With N12, we obtain for trigonal In$_{5}$Au$_{3}$Ag$_{3}$Pd [P3m1] a mean density of states in a window of roughly ±0.4 eV centred on E$_{F}$ of 0.382 states/eV per atom. Calculations on orthorhombic CaLi$_{2}$AsP [Fmm2] (Fmm2 order) with GGA-PBEsol (remark: doubtful: it relaxed to a cell whose proportions differ from the given one's by over 8%) yield a mean density of states in a window of roughly ±0.4 eV centred on E$_{F}$ of 0.196 states/eV per atom and an energy difference ΔE with respect to the I4mm ordered configuration of -0.850 meV per atom. With PBEsol+U, we obtain for orthorhombic BiCo$_{2}$SbO$_{8}$ [Immm] a mean density of states in a window of roughly ±0.4 eV centred on E$_{F}$ of 0.215 states/eV per atom. With GGA-PBEsol, we obtain for Mn5Ni6Al [Immm] a mean density of states in a window of roughly ±0.4 eV centred on E$_{F}$ of 0.789 states/eV per atom, a spin polarization ratio near the Fermi energy of -35.42 % and a largest single-site spin moment (m$_{max}$) of 3.402 μB. Calculations on orthorhombic In$_{3}$AlRh$_{2}$Cu$_{2}$Fe$_{4}$Hf$_{4}$ [Fmm2] with HSE12s yield a mean density of states in a window of roughly ±0.4 eV centred on E$_{F}$ of 0.252 states/eV per atom, a spin polarization ratio near the Fermi energy of 11.20 % and a largest single-site spin moment (m$_{max}$) of 2.904 μB. With GGA-PBEsol, we obtain for Ba4Pd4Li3AuZn4 [R3m] a mean density of states in a window of roughly ±0.4 eV centred on E$_{F}$ of 0.498 states/eV per atom, a G$_{H}$ of 16.57 GPa, a Young's modulus (Voigt–Reuss–Hill average) of 44.15 GPa, a second-order elastic constant C$_{11}$ of 83.35 GPa, a second-order elastic constant C$_{12}$ of 43.93 GPa and a second-order elastic constant C$_{13}$ of 23.49 GPa. With LDA, we obtain for triclinic ScICl [P1] (remark: doubtful: the average over energy may be far from the value at the Fermi level itself, and can even change the other way) a mean density of states in a window of roughly ±0.4 eV centred on E$_{F}$ of 0.690 states/eV per atom. Calculations on Sr2N2S [C2/c] (on the lattice of Ca2N2S) with vdW-DF2 yield a mean density of states in a window of roughly ±0.4 eV centred on E$_{F}$ of 0.546 states/eV per atom. With r²SCAN, we obtain for monoclinic IrAg$_{2}$BaF$_{8}$ [P2/m] (+1.5% biaxial strain in the (100) plane) a mean density of states in a window of roughly ±0.4 eV centred on E$_{F}$ of 0.378 states/eV per atom, a spin polarization ratio near the Fermi energy of -53.06 %, a largest single-site spin moment (m$_{max}$) of 0.640 μB, an E(ε) − E(0) of 1.277 meV per atom and a mean in-plane stress (negative in compression) of 1.219 GPa. Calculations on Rb2NiF5 [P4/mmm] (spins alternating (100) planes) with GGA-PBEsol yield a mean density of states in a window of roughly ±0.4 eV centred on E$_{F}$ of 0.256 states/eV per atom, a largest single-site spin moment (m$_{max}$) of 0.204 μB and an energy with respect to the ferromagnetically initialized state of -3.29 meV per Ni atom. Calculations on C8H24Cl2AgN4O8 [P-1, no. 2] with GGA-PBEsol yield a mean density of states in a window of roughly ±0.4 eV centred on E$_{F}$ of 0.060 states/eV per atom. Calculations on zirconium niobium rhenium sulfide (Zr2NbReS8) [Imm2] with LDA yield a mean density of states in a window of roughly ±0.4 eV centred on E$_{F}$ of 0.325 states/eV per atom. Calculations on tetragonal AlNi$_{5}$Fe [P4/mmm] with rev-vdW-DF2 (remark: not the ground state) yield a mean density of states in a window of roughly ±0.4 eV centred on E$_{F}$ of 1.185 states/eV per atom and a largest single-site spin moment (m$_{max}$) of 2.645 μB. With BLYP, we obtain for orthorhombic AlLa$_{2}$ [Pnma] (on the lattice of La2Pt) a mean density of states in a window of roughly ±0.4 eV centred on E$_{F}$ of 1.116 states/eV per atom. With LDA, we obtain for hexagonal Zr$_{2}$Hf$_{2}$C$_{2}$SeS [P-6m2] (P-6m2 order with 32% unlike pairs) a mean density of states in a window of roughly ±0.4 eV centred on E$_{F}$ of 0.213 states/eV per atom. Calculations on monoclinic ZnCuSrAs$_{2}$ [C2] with r²SCAN yield a mean density of states in a window of roughly ±0.4 eV centred on E$_{F}$ of 0.348 states/eV per atom and an energy difference ΔE with respect to the I-4m2 ordered configuration of -0.303 meV per atom. Calculations on rhombohedral MoNbSe$_{4}$ [R3m] (at 8 GPa) with GFN1-xTB (tight binding) yield a mean density of states in a window of roughly ±0.4 eV centred on E$_{F}$ of 0.543 states/eV per atom. With N12, we obtain for tetragonal MoTaNb$_{4}$Zr$_{2}$Ge$_{4}$ [I4mm] a mean density of states in a window of roughly ±0.4 eV centred on E$_{F}$ of 0.565 states/eV per atom. Calculations on orthorhombic GaCo$_{6}$Fe$_{5}$ [Cmmm] (+1.5% shear strain between [001] and [010]) with HSEsol yield a mean density of states in a window of roughly ±0.4 eV centred on E$_{F}$ of 0.134 states/eV per atom, a spin polarization ratio near the Fermi energy of 80.49 % and a largest single-site spin moment (m$_{max}$) of 3.237 μB. Calculations on orthorhombic In$_{3}$Cr$_{2}$Hf$_{3}$ [Immm] (spins ferromagnetic) with mBEEF yield a mean density of states in a window of roughly ±0.4 eV centred on E$_{F}$ of 0.696 states/eV per atom, a spin polarization ratio near the Fermi energy of -30.98 % and a largest single-site spin moment (m$_{max}$) of 2.685 μB. Calculations on monoclinic V$_{4}$Hf$_{3}$N$_{7}$ [C2/m] (on the lattice of Hf3Nb4N7) with r²SCAN yield a mean density of states in a window of roughly ±0.4 eV centred on E$_{F}$ of 0.266 states/eV per atom, a G$_{H}$ of 104.6 GPa, a Young's modulus (Voigt–Reuss–Hill average) of 251.4 GPa, a Poisson's ratio ν$_{H}$ in the Hill approximation of 0.201, an aggregate compressional wave velocity V$_{P}$ of 5.629 km/s and a v$_{t}$ (polycrystal) of 3.442 km/s. With HSE03, we obtain for hexagonal Ru$_{3}$Zr$_{3}$Si$_{2}$Ge [P-62c] a mean density of states in a window of roughly ±0.4 eV centred on E$_{F}$ of 0.381 states/eV per atom. Calculations on orthorhombic Cu$_{3}$AsTe$_{4}$ [Pmn2$_{1}$] (+1.5% biaxial strain in the (001) plane) with r²SCAN yield a mean density of states in a window of roughly ±0.4 eV centred on E$_{F}$ of 0.420 states/eV per atom, an E(ε) − E(0) of 3.665 meV per atom and a mean in-plane stress (negative in compression) of 1.566 GPa. With GGA-PBEsol, we obtain for Ru5Rh [C2/m] (-2.4% biaxial strain in the (001) plane) a mean density of states in a window of roughly ±0.4 eV centred on E$_{F}$ of 0.825 states/eV per atom, an E(ε) − E(0) of 33.62 meV per atom and a mean in-plane stress (negative in compression) of -17.60 GPa.